DFT results

| compound | symmetry | measured | functional | shear elastic modulus [GPa] | Young's modulus of elasticity [GPa] |
|---|---|---|---|---|---|
| MgCsCl3 | P63/mmc, no. 194 | - | r2SCAN+rVV10 | 10 | 26 |
| murdochite-type MnNi6O8 | Fm-3m, no. 225 | - | r2SCAN+U | 96 | 245 |
| PdAu | R-3m | - | r2SCAN | 43 | 120 |
| RhCeGe | Pnma, no. 62 | - | r2SCAN | 52 | 133 |
| B20 RuGe | - | - | r2SCAN | 89.7 | 232 |
| SmKO2 | R-3m, no. 166 | - | r2SCAN | 49 | 123 |
| brownmillerite (AlFeCa2O5) | - | Young's modulus = 125 GPa | r2SCAN+U | 74 | 189 |
| In2CdNd | P4/mmm, no. 123 | - | r2SCAN | 40 | 98 |
| InSbS4 | P2/m, no. 10 | - | r2SCAN | 16 | 39 |
| Mn2TmO5 | Pbam, no. 55 | - | r2SCAN+U | 94 | 241 |
| Nb2CS MAX phase | - | - | r2SCAN | 98 | 252 |
| Be15Co8Hf6 | Fm-3m, no. 225 | - | r2SCAN | 99 | 238 |
| Sr2NCl | R-3m, no. 166 | - | r2SCAN | 33 | 82 |
| AlTi2O5 | Cmcm | - | r2SCAN+U | 83 | 219 |
| Heusler SnMnCu2 | - | - | r2SCAN | 31 | 84 |
| TbTiGe | I4/mmm | - | r2SCAN | 59 | 145 |
| Mn3ZnO7 | R-3, no. 148 | - | r2SCAN | 51 | 134 |
| Al2SrGe2O8 | P-3, no. 147 | - | r2SCAN | 37 | 99 |
| AlBiS2 | P2/c, no. 13 | - | r2SCAN | 26 | 70 |
| spinel Rh2CoO4 | - | - | r2SCAN+U | 61 | 167 |
| chalcopyrite InAuTe2 | - | - | r2SCAN+rVV10 | 15 | 42 |
| Sc3N2 | R-3m, no. 166 | - | r2SCAN | 58.8 | 152 |
| Sc3OsCu2 | P-3m1 | - | r2SCAN | 51 | 135 |
| Ga2Ag4Ca | P42/mnm, no. 136 | - | r2SCAN | 26 | 71 |